Simulation summary

rhombohedral yttrium oxide fluoride (space group R-3m), point defect Sr_Y by r2SCAN => Bader charge of the Sr atom in charge state +1 1.65 e, Bader charge of the Sr atom in charge state -1 1.63 e